{"compound": "amorphous InGaZnO4", "system": "O atom (bonded to 3 In and 1 Zn; 2.91 Å from the defect) at interstitial H (charge -1; as a hydroxyl; nearest metals In at 2.5 Å, In at 2.5 Å, In at 2.6 Å, Zn at 2.9 Å and Ga at 3.1 Å)", "method": "r2SCAN meta-GGA", "remark": "such values missed their lab check; a learned potential made the glass; metals trap two of the electrons, and in HSE06 such forms are almost never as stable as charge +1; includes a lasting rearrangement of the glass", "¹⁷O quadrupolar coupling constant C_Q [MHz]": 2.36, "EFG tensor asymmetry": 0.22}